{"compound": "gaseous GeOI2⁺", "system": "doublet, cation of: diiodooxogermanium", "method": "ωB97X-D3(BJ)", "zero-point vibrational energy (ZPVE) [eV]": 0.106}
{"compound": "gaseous Al(MeCp)Me2", "system": "name: dimethyl(methylcyclopentadienyl)aluminium", "method": "ωB97X-D3(BJ)", "distance from the Al centre to the nearest ligand C atom [Å]": 1.973, "largest Al–C separation between centre and ligand [Å]": 2.354, "angle between two Al–C bonds [deg]": 110, "smallest C-Al-MeCp angle [degrees]": 122, "largest C-Al-MeCp angle [degrees]": 128}
{"compound": "amorphous InGaZnO4 of low density (5.53 g/cm³)", "system": "Zn atom (bonded to 4 O at 1.88 to 2.16 Å), defect-free, quenched sample 1", "method": "r2SCAN with semicore states", "remark": "such values missed their lab check; a learned potential made the glass; the sign means little, as η is near 1", "⁶⁷Zn quadrupole coupling C_Q (eQV_zz/h) [MHz]": -27.6}
{"compound": "Si", "system": "complex of an In substitutional and a Fe interstitial, charge +1, spin 2, about Cs symmetry, nucleus: Fe with 9 Si at 2.41 to 2.85 Å and 1 In at 2.77 Å, part of the defect and with the most spin", "method": "DD-PBE0 on HSE06 geometries", "integrated spin magnetization in the atom's Voronoi volume [electrons]": 2.736}
{"compound": "the reactant complex of the gas-phase insertion BBr3 + SiH2 → BBr2SiH2Br", "system": "singlet", "method": "PW6B95-D3(BJ)//ωB97X-D3(BJ)", "remark": "not checked against measurements", "relative enthalpy at 298 K (vs. separated reactants) [kJ mol⁻¹]": -105.0}
{"compound": "single Ru adatom on the Cu(100) surface alloy with 25 at.% Zn in the outermost layer", "method": "GGA-PBEsol", "remark": "the same calculation in r2SCAN+rVV10 missed its lab check on metal adatoms; the added element's arrangement is assumed", "E_ads (vs. isolated atom, negative = bound) [eV]": -4.555}
{"compound": "polar orthorhombic Hf0.5Zr0.5O2 (space group Pca2₁)", "system": "(101) film, -1% biaxial strain, Hf16Zr16O64 SQS cell, single domain, axis 1 = long axis, axis 3 ∥ P (fluorite reference)", "method": "r2SCAN+rVV10", "remark": "not checked against measurements", "clamped-film piezoelectric coefficient d33,f along the film normal [pm/V]": -4.46}
{"compound": "CH3CH(CH2)NC(CH3)NCH(CH3)CH3* on Co(0001)", "method": "rev-vdW-DF2", "minimum adsorbate–surface C–Co distance [Å]": 2.07, "minimum adsorbate–surface N–Co distance [Å]": 1.97, "intra-adsorbate C–H bond length [Å]": 1.14, "maximum C-C bond length within the adsorbate [Å]": 1.54, "longest C-N bond length in the adsorbate [Å]": 1.51}
{"compound": "aqueous cleavage of the Si-O bond of SiF2-O in the ring SiF2O(SiH2O)4 (a cluster model of SiO2) by acid hydrolysis with H3O⁺", "system": "associative attack at 1 molar etchant, with 3 more water molecules included explicitly", "method": "PBE0-D3(BJ)/SMD//B3LYP-D4", "remark": "this method missed its lab check; the change with temperature is unreliable; probably too high, as the hydronium must stay beside the bond", "log₁₀(k_TST/s⁻¹) per bond (80 °C, [etchant] = 1 M)": -0.3, "log₁₀(k_TST/s⁻¹) per bond (160 °C, [etchant] = 1 M)": 0.1}
{"compound": "O + Ba system (two neutral atoms in free space)", "system": "lowest electronic state found, head-on collision, vs. center-of-mass energy", "method": "scalar-relativistic CCSD(T)", "remark": "not checked against measurements", "internuclear separation at closest approach for E = 1000 eV [Å]": 0.4775, "internuclear separation at closest approach for E = 3000 eV [Å]": 0.312}
{"compound": "the gas-phase reaction Lu(OEt)3 → Lu(OH)(OEt)2 + C2H4", "method": "r2SCAN-D4//PBE0-D3(BJ)", "remark": "not checked against measurements", "enthalpy of reaction at 298 K [kJ mol⁻¹]": 64.7}
{"compound": "gas-phase reaction GaCl3(AsH3) → GaCl3 + AsH3", "method": "PBE0-D3(BJ)", "d_reactant(Ga-As), leaving ligand [Å]": 2.589, "total Wiberg-Mayer bond index to the leaving ligand": 0.52, "relaxed force constant of the bond that breaks [N/m]": 54, "QTAIM charge of the leaving ligand in the reactant [e]": 0.21, "bond snapping energy (electronic, unrelaxed fragments) [kJ mol⁻¹]": 95}
{"compound": "amorphous In-Ga-Zn-O (In:Ga:Zn = 1:3:6)", "system": "Zn atom (bonded to 4 O; 3.85 Å from the defect) at an O vacancy (charge +2; the missing O was bonded to 1 Ga and 2 Zn; nearest metals Zn at 1.9 Å, Ga at 2.4 Å, Zn at 2.5 Å, Ga at 2.8 Å and Zn at 3.6 Å)", "method": "HSE06 on r2SCAN geometries", "remark": "such values missed their lab check; a learned potential made the glass", "⁶⁷Zn quadrupole coupling C_Q (eQV_zz/h) [MHz]": 20.0}
{"compound": "the gas-phase ion-pair formation e⁻ + ZnEt(OSiH3) → Zn(OSiH3)⁻ + C2H5⁺ + e⁻", "method": "r2SCAN-D4//ωB97X-D3(BJ)", "remark": "not checked against measurements", "minimum energy thermochemically required for the reaction at 0 K [eV]": 9.03}
{"compound": "the gas-phase reaction Pt(MeCp)Me3 + H2 → Pt(MeCp)HMe2 + CH4", "method": "PBE0-D3(BJ)", "imaginary frequency of the transition state (absolute value) [cm^-1]": 1182, "breaking H-H bond length in the transition state [Å]": 1.236, "Pt···C separation in the TS structure for the bond undergoing scission [Å]": 2.229, "C···H separation in the TS structure for the nascent bond [Å]": 1.490, "Pt···H separation in the TS structure for the nascent bond [Å]": 1.680}
{"compound": "the gas-phase dissociation SnCl2(SMe2)⁺ → SnCl2⁺ + Me2S", "method": "ωB97M-V//ωB97X-D3(BJ)", "remark": "not checked against measurements", "ΔE of dissociation at 0 K [eV]": 2.30}